HISS run on ScTeI [Pmmn], 2D sheet, 3 layers (remark: doubtful) finished: effective mass of electrons = 0.45 m0
DFT (PBEsol) run on ordered Zn₀.₅Cd₀.₅SnO₃ [R32] finished: effective mass of electrons = 0.13 m0
r2SCAN+rVV10 run on SnGe2ZnO4 [Pm] finished: effective mass of electrons = 0.49 m0
LAK run on Pb₂Bi₂S₅ [P3̄m1] finished: effective mass of electrons = 0.30 m0
HISS+SOC run on ZrTeS₄ [P2/m], 2D sheet, 2 layers (remark: doubtful: the k-points may have missed a band edge, or a crossing of bands) finished: effective mass of electrons = 0.31 m0
HISS run on Cs₂SnHgBr₆ [R3̄] (remark: doubtful) finished: effective mass of electrons = 0.21 m0
DFT (PBEsol) run on ScNbO4 [C2/m] finished: effective mass of electrons = 1.00 m0
r2SCAN+D3(BJ) run on MgWO₄ [C2/c], 2D sheet, 2 layers finished: effective mass of electrons = 2.08 m0
DFT (PBEsol) run on ordered Mg₀.₂₅Hg₀.₂₅Zn₀.₅S [R3m] finished: effective mass of electrons = 0.14 m0
DFT (PBEsol) run on CsTlK₂S₂ [Pmn2₁] finished: effective mass of electrons = 0.69 m0
HISS run on ordered SrPb₂Te₀.₅Se₂.₅ [C2/m] finished: effective mass of electrons = 0.22 m0
mBJ run on Cs2Mg2Zn6As5P [Fmm2] finished: effective mass of electrons = 0.28 m0
DFT-LDA run on ZrS₂Br₂ [C2/m] finished: effective mass of electrons = 2.27 m0
rVV10 run on Sn₄PtS₃Se₇ [Cm] (remark: doubtful: differences from other cells or methods may come from unequal k-meshes, smearings or other settings) finished: effective mass of electrons = 0.72 m0
HSE06+D3(BJ) run on SrCa3S2Cl4 [Pm] finished: effective mass of electrons = 0.69 m0
r2SCAN+D3(BJ) run on CaAlSiN₃ [P2₁] finished: effective mass of electrons = 1.11 m0
DFT (PBEsol) run on Ti₄FeRu₃Al₈ [P4̄3m] (remark: doubtful) finished: effective mass of electrons = 2.87 m0
HLE16 run on Rb2InBiBrCl5 [P1] finished: effective mass of electrons = 0.72 m0
r2SCAN+D3(BJ) run on Hf₂SnS₆ [P3̄1m] finished: effective mass of electrons = 0.53 m0
r2SCAN meta-GGA run on Mg5S4Se [I4/mmm] (remark: doubtful) finished: effective mass of electrons = 0.35 m0
HSE06 hybrid DFT run on Sn₃SiSeO₇ [C2] finished: effective mass of electrons = 0.27 m0
DFT-LDA run on SnGe₂SeTe₂ [Cm] (remark: doubtful: the gap is so narrow that the bands may be inverted) finished: effective mass of electrons = 0.12 m0
r2SCAN meta-GGA run on ordered Ba₀.₇₅Ca₀.₂₅O [Pm3̄m] (remark: doubtful: two programs disagree under PBEsol) finished: effective mass of electrons = 0.53 m0
v2-sregTM run on YSiTe₃ [P3̄1m], 2D sheet, 2 layers finished: effective mass of electrons = 0.37 m0